Simulation summary

formula, case, functional, remark, energy of the crystal that it was cut from relative to the bulk monoclinic (P21/c) phase [meV per cation]
"freestanding (101)-oriented HfO2 thin film 6 cation layers thick, cut from the ferroelectric orthorhombic Pca2_1 phase", "bare slab, polar direction along c", PBEsol on r2SCAN+rVV10 geometries, not checked against measurements, 60.0
free-standing (010) slab of nonpolar orthorhombic (Pbcn) Hf0.5Zr0.5O2 with 2 cation layers, "indices based on a 4.9 × 5.7 × 5.2 Å unit cell, layered Hf/Zr ordering, bare surfaces", HSE06 on r2SCAN+rVV10 geometries, not checked against measurements, 84.1
"freestanding (001)-oriented ZrO2 thin film 6 cation layers thick, cut from the ferroelectric orthorhombic Pca2_1 phase", "bulk P ∥ c, 4 H2O/face taken up in a 27 Å² cell, P+ and P− faces as cut", r2SCAN+rVV10, not checked against measurements, 34.8